Formula  Space group  System  Method  Remark  Substitution energy [eV]
NbRhSi  Pnma  Co substituting for Rh, 1 in 8  DFT-HSE06  doubtful: it includes the strain energy of another functional's geometry  1.50
MgHfZn₂  #225  point defect Cd_Mg, site fraction 1/8  SevenNet-0 (machine-learned potential)  -  0.33
SrPdBi₂O₆  #146  point defect Ag_Pd, site fraction 1/4  MACE-MPA-0 (machine-learned potential)  -  0.60
B6P5As  Cm  Se substituting for P (site 2 of 5), 1 in 10  r2SCAN+rVV10  doubtful: it includes the strain energy of another functional's geometry  2.47
CsZn4P3  P4/mmm  K substituting for Cs, 1 in 4  SevenNet-l3i5 (machine-learned potential)  -  0.04
AlB2-type ScB₂  -  point defect Ba_Sc, site fraction 1/8  DFT (LDA)  doubtful: it includes the strain energy of another functional's geometry  7.28
NiAs-type SnCu  #194  point defect Fe_Cu, site fraction 1/16  DFT-r2SCAN  -  0.54
Th₅Pb₄  #193  point defect Bi_Pb (8-fold site), site fraction 1/16  DFT-HSE06  -  -0.64